PET-MAD-S 1.6 (machine-learned potential) run on alpha-ThSi2-type LaSi2 (I41/amd) finished: cell volume per atom = 21.5 A^3/atom